First-principles data

In experiments on unstrained Zn2SiO4 (willemite, R-3), the band gap is 5.4 eV. When Zn2SiO4 [I-42d] (-3% uniaxial strain along [001], other dimensions held) is calculated with HSE06@PBE, the calculated minimum direct band gap is 4.905 eV. When HgMg7S6Se2 [P3m1] is calculated with HSE, the calculated minimum direct band gap is 2.386 eV and the median energy of optical transitions is 7.742 eV. We ran HSE06@PBE on Bi1 Ca1 K1 [P4/nmm, no. 129] and found that its calculated minimum direct band gap is 1.639 eV. We ran HSE06+D3(BJ) on C10H6As4Te4 [Fmmm, no. 69] and found that its calculated minimum direct band gap is 0.750 eV and its harmonic mean of the directional hole effective masses is 0.717 m₀.